Computed values

r2SCAN+rVV10 shifted to the HSE06 gap run on C10H10F2O4S2 (space group P-1) finished: refractive index for 589 nm light polarised at an angle of 44° to the b-axis = 1.62, RI at 589 nm (vibration direction 39° from a) = 1.79, refractive index at 589 nm at 30° to the c axis = 1.82